DFT results

We ran PBEsol+D3 on Heusler CeAg2In and found that its E_f is -0.3 eV atom⁻¹.